DFT results

With DFT-r2SCAN, we obtain for RhPt7 in Fm-3m a density of 20.11 g/cm3, a formation energy with respect to competing phases of 10 meV atom⁻¹, a cohesive energy (E_coh) of 5.63 eV per atom and an electronic density of states at the Fermi level N(EF) of 1.37 per eV per atom.
Calculations on Ge3Te4 in R-3m with r2SCAN+D4 yield a density of 6.31 g/cm3, a formation energy with respect to competing phases of 36 meV atom⁻¹ and an electronic density of states at the Fermi level N(EF) of 0.59 per eV per atom.
With DFT-r2SCAN, we obtain for aluminate sodalite Ca4Al6O12Te a ΔHf of -3.21 eV per atom.
With DFT-PBEsol, we obtain for ordered CdSe0.5S0.5 in P-4m2 a bulk modulus of 56 GPa.
Calculations on ZnAlAsS in Pmn21 with r2SCAN+rVV10, without spin-orbit coupling, at 300 K yield an electron effective mass for density of states calculations of 0.56 mₑ and a valence-band DOS effective mass of 1.14 mₑ.
Calculations on a neutral O vacancy in Zr3SnO8 in P1 (O-rich) with DFT-r2SCAN yield a defect formation energy of 4.35 eV.
With DD-r2SCANH, we obtain for Na2MgSi2O6 in Fdd2 a calculated band gap of 8.88 eV.
Calculations on NbO(AsO4) in P4/n with DFT-r2SCAN yield a density of 4.67 g/cm3, a formation energy with respect to competing phases of -49 meV atom⁻¹ and a cohesive energy (E_coh) of 5.47 eV per atom.